formula & system & method & remark & result \\
\hline
non-crystalline Si$_{3}$N$_{4}$ with 4.3 surface NH$_{2}$ and 4.3 surface NH per square nanometer & reaction [C5H7O2]* + Hf(NEtMe)4 → NEtMe* + [C5H7O2]Hf(NEtMe)3 (Hf(NEtMe)4 = tetrakis(ethylmethylamido)hafnium) at a full inhibitor layer of acetylacetone (enol) (bound by Hacac + NH2* → C5H7O2* + NH3; 3.4 per nm²), supercell area 1.16 nm², p$_{gas}$ = 10 Pa & transition-state theory on rev-vdW-DF2//r²SCAN+rVV10 & not checked against measurements; from a constrained structure, not a true saddle; its edge-sharing tetrahedra may be unusually reactive; one patch of a glass that a learned potential made; other bonds change too; the final products' energy is unknown; the slab has a lower form; with estimated vibrations & lg(r$_{net}$ / s⁻¹) per site, competing pathways excluded, T = 150 °C -67.6; lg(r$_{net}$ / s⁻¹) per site, competing pathways excluded, T = 250 °C -55.6; lg(r$_{net}$ / s⁻¹) per site, competing pathways excluded, T = 350 °C -47.5 \\
silicon (100)-(2×1) surface in which every dimer carries one OH group and one hydrogen atom (OH always on the same side of the row) & reaction OH* + aniline → NHPh* + H2O, supercell area 1.18 nm², p$_{gas}$ = 10 Pa & transition-state theory on optB88-vdW//r²SCAN+rVV10 & r2SCAN+rVV10 missed its lab check on sticking probabilities; with estimated vibrations & lg(r$_{net}$ / s⁻¹) per site, competing pathways excluded, T = 150 °C -9.5; lg(r$_{net}$ / s⁻¹) per site, competing pathways excluded, T = 250 °C -8.0; lg(r$_{net}$ / s⁻¹) per site, competing pathways excluded, T = 350 °C -7.0; lg(r$_{net}$ / s⁻¹) per site, competing pathways excluded, T = 450 °C -6.2 \\